Computed values

PET-OMAD-S (machine-learned potential) predicts that CaMgGa2 (Fm-3m) has an energy of formation of -0.34 eV/atom.